Computed values

Q: What does r²SCAN give for Cs<sub>2</sub>Co<sub>3</sub>S<sub>4</sub> (space group Ibam)?
A: The rms displacement along one axis at 298 K (Cs) is 0.135 Å, the rms displacement along one axis at 298 K (Co) is 0.107 Å and the rms displacement along one axis at 298 K (S) is 0.110 Å.